DFT results

According to SevenNet-0 (machine-learned potential), hexagonal Zn$_2$Pt$_3$La in P6/mmm has a V/N of 18.5 Å3/atom.

At the HSEsol level, cubic Rh$_7$Ti in Fm$\bar{3}$m (biaxially strained by +3% in the (001) plane) shows a V/N of 13.7 Å3/atom.

According to DFT (r2SCAN), tetragonal Al$_3$Ru$_2$ in I4/mmm (uniaxial strain ε = +2% along [100]) has a V/N of 13.6 Å3/atom.

At the rVV10 level, monoclinic SnHfS$_3$Se in Pm shows a V/N of 24.3 Å3/atom.

According to hybrid DFT (HSE06), tetragonal Ag$_2$Hf in P4/nmm has a V/N of 19.3 Å3/atom.

According to MS1, orthorhombic ZnMgO$_2$ in Cmmm (biaxially strained by -0.75% in the (001) plane) has a V/N of 12.4 Å3/atom.

At the hybrid DFT (HSE06) level, monoclinic PNO in Cc (biaxially strained by +2% in the (001) plane) shows a V/N of 13.2 Å3/atom.

At the DFT (LDA) level, tetragonal GaCd$_2$LiS$_4$ in I$\bar{4}$2m (biaxially strained by -3% in the (001) plane) shows a V/N of 21.1 Å3/atom.